Task: estimate the PBEsol ΔSCF on r²SCAN geometries result for a complex of a Hf dopant on a Ga site and a Be dopant on a Ga site in monoclinic gallium sesquioxide (charge 0, on the Ga site with 6 O at 1.94 to 2.08 Å and the Ga site with 4 O at 1.84 to 1.87 Å, atom: Be with 4 O at 1.63 to 1.74 Å, part of the defect) (remark: such values missed their lab check, which had only other elements).
Answer: Be 1s XPS chemical shift vs. Be on the Ga site (q = -1) 0.47 eV